Calculated properties

When ScTiCo₂ (Fm3̄m) is calculated with r2SCAN meta-GGA, the ρ_calc is 6.10 g/cm^3, the E_hull (compound itself excluded from the hull) is 33 meV per atom, the E_coh is 4.88 eV per atom and the total density of states (TDOS) at EF is 0.36 per eV per atom.
We ran r2SCAN meta-GGA on NaAu₃O₄ (C2/m) and found that its ρ_calc is 9.35 g/cm^3, its E_hull (compound itself excluded from the hull) is 39 meV per atom and its E_coh is 3.31 eV per atom.
When ZnBeO₂ (I4̄2d) is calculated with r2SCAN meta-GGA, the ρ_calc is 4.93 g/cm^3, the E_hull (compound itself excluded from the hull) is 43 meV per atom and the E_coh is 5.00 eV per atom.
We ran r2SCAN meta-GGA on Cu₂Au₅ (I4/mmm) and found that its ρ_calc is 16.65 g/cm^3, its E_hull (compound itself excluded from the hull) is 0 meV per atom, its E_coh is 3.60 eV per atom and its total density of states (TDOS) at EF is 0.28 per eV per atom.